Computed values

transition state in the aqueous cleavage of the Nb-N bond of NbO(OH)2-NHNbO(OH)2 (a cluster model of the oxidised surface of a nitride of Nb) by water, 3 further explicit waters, in pure water, hydrolysis; at this point: Nb-N breaks / ωB97M-V/SMD//B3LYP-D4 / Wiberg bond order between the central Nb and the leaving N 0.07 / charge of the central Nb in Knizia's intrinsic atomic orbital scheme 1.89 e / IAO partial charge of the leaving nitrogen atom -0.91 e
the second intermediate in the aqueous cleavage of the Nb-N bond of NbO(OH)2-NHNbO(OH)2 (a cluster model of the oxidised surface of a nitride of Nb) by HF2⁻, 3 further explicit waters, etchant at 1 mol/L, a path on which the metal first binds the new group; at this point: with the bond whole and a new group other than water on the metal / ωB97M-V/SMD//B3LYP-D4 / Wiberg bond order between the central Nb and the leaving N 0.44 / charge of the central Nb in Knizia's intrinsic atomic orbital scheme 1.85 e / IAO partial charge of the leaving nitrogen atom -0.97 e
the second transition state in the aqueous cleavage of the Nb-N bond of NbO(OH)2-NHNbO(OH)2 (a cluster model of the oxidised surface of a nitride of Nb) by HF with H3O⁺, 3 further explicit waters, etchant at 1 mol/L, its parts already together, a path on which the metal first binds the new group; at this point: Nb-N breaks / ωB97M-V/SMD//B3LYP-D4 / Wiberg bond order between the central Nb and the leaving N 0.04 / charge of the central Nb in Knizia's intrinsic atomic orbital scheme 1.92 e / IAO partial charge of the leaving nitrogen atom -0.91 e
second intermediate in the aqueous cleavage of the Nb-N bond of NbO(OH)2-NHNbO(OH)2 (a cluster model of the oxidised surface of a nitride of Nb) by H3PO4, 3 further explicit waters, etchant at 1 mol/L, a path on which the metal first binds the new group; at this point: with the bond whole and a new group other than water on the metal / ωB97M-V/SMD//B3LYP-D4 / Wiberg bond order between the central Nb and the leaving N 0.46 / charge of the central Nb in Knizia's intrinsic atomic orbital scheme 1.84 e / IAO partial charge of the leaving nitrogen atom -0.95 e
first transition state in the aqueous cleavage of the Nb-N bond of NbO(OH)2-NHNbO(OH)2 (a cluster model of the oxidised surface of a nitride of Nb) by H3PO4, 3 further explicit waters, etchant at 1 mol/L, a path on which the metal first binds the new group; at this point: Nb-O forms / ωB97M-V/SMD//B3LYP-D4 / Wiberg bond order between the central Nb and the leaving N 0.59 / charge of the central Nb in Knizia's intrinsic atomic orbital scheme 1.88 e / IAO partial charge of the leaving nitrogen atom -0.96 e
the intermediate in the aqueous cleavage of the Nb-N bond of NbO(OH)2-NHNbO(OH)2 (a cluster model of the oxidised surface of a nitride of Nb) by F⁻, 3 further explicit waters, etchant at 1 mol/L, a path on which the metal first binds the new group; at this point: with the bond whole and a new group other than water on the metal / ωB97M-V/SMD//B3LYP-D4 / Wiberg bond order between the central Nb and the leaving N 0.40 / charge of the central Nb in Knizia's intrinsic atomic orbital scheme 1.81 e / IAO partial charge of the leaving nitrogen atom -0.96 e / Nb-F Wiberg bond order (new bond) 0.53
first transition state in the aqueous cleavage of the Nb-N bond of NbO(OH)2-NHNbO(OH)2 (a cluster model of the oxidised surface of a nitride of Nb) by H2O2 (keeping its O-O bond), 3 further explicit waters, etchant at 1 mol/L, a path on which the metal first binds the new group; at this point: Nb-O forms / ωB97M-V/SMD//B3LYP-D4 / Wiberg bond order between the central Nb and the leaving N 0.41 / charge of the central Nb in Knizia's intrinsic atomic orbital scheme 1.85 e / IAO partial charge of the leaving nitrogen atom -0.96 e / Wiberg bond index of the forming Nb–O bond 0.04